Computed values

formula & space group & case & functional & formation energy [eV] \\
\hline
triclinic NaCuZr$_{2}$F$_{11}$ & P$\bar{1}$, #2 & Ar$_{\mathrm{i}}^{0}$, 30-atom cell, from the pure elements & PBEsol & 1.51 \\